Computed values

Y2Sc3N5, (100)-oriented film, roughly 10 Å in thickness, a {211} face of the cubic parent, outermost yttrium substituted with indium; PBEsol; mean distance to the nearest neighbour 2.159 Å; height between the outermost atoms 7.995 Å; distance from a replaced site to the nearest atom of the rest of the film 2.175 Å
SnPbS2 in P4/mmm, no. 123, Bi atom occupying a Pb lattice site, sublattice concentration 1/8; SCAN (remark: doubtful); substitution energy 1.30 eV
RuCuAl in F-43m, no. 216, (110) facet, film thickness 9.9 Å; PW91 (remark: doubtful: it includes the strain energy of another functional's geometry); surface energy 0.03 J/m2
ordered WGe0.5Si1.5 in Fdd2, no. 43, As atom occupying a Si lattice site (next to 3 Ge, 2 Si and 5 W), sublattice concentration 1/12; LDA; substitution energy 1.04 eV
Mg3Zn2O5 in C2/m; MACE-MPA-0 (machine-learned potential); lowest optical phonon at the zone centre (negative if imaginary) 120.8 cm⁻¹
LiCoMnO4 in Imma, no. 74; PBE; calculated widest gap near the Fermi level 0.473 eV; calculated gap between filled and empty levels 0.473 eV
La2InGaO6 in R-3, no. 148; PBEsol; hole mass (harmonic mean over directions) 1.477 m_e; highest zone-centre vibration of the computed cell 657.6 cm⁻¹
Al4ZrTiO10 in Amm2, no. 38; LDA; hole mass (harmonic mean over directions) 1.068 m_e
HfMoSi in Pnma, no. 62, (010) facet, film thickness 3.5 Å; PBE; density of states within about 0.2 eV of the Fermi level 0.733 states/eV per atom
orthorhombic AgInS2, (010) facet, film thickness 16.3 Å; WC; ionization potential 5.79 eV
Hf4PtS8Se2 in Cm, sheet, 2 layers; PBE+D3(BJ) (remark: doubtful); electron affinity 5.11 eV
Ta5Si3 in Fmmm, neutral Si vacancy (10-fold site), 32-atom cell; PBE; density of states within about 0.4 eV of the Fermi level 0.368 states/eV per atom